V_O–N complex near the a-Al₂O₃/a-In₃GaZn₂O₈ interface, within non-crystalline In₃GaZn₂O₈, 6.7 Å from interface no. 2; TASK (remark: one site in one model; a metastable level in HSE06; the glass itself may hold the carrier; the same calculation in HSE06 missed its lab check); defect level (0/-1) above EV of a-In₃GaZn₂O₈: 0.66 eV
O vacancy with 2 added F atoms near the amorphous HfO₂/amorphous In₃GaZn₂O₈ interface, within non-crystalline HfO₂, 0.0 Å from interface no. 2; HISS (remark: one site in one model; the same calculation in HSE06 missed its lab check); defect level (+2/0) above EV of a-In₃GaZn₂O₈: 1.00 eV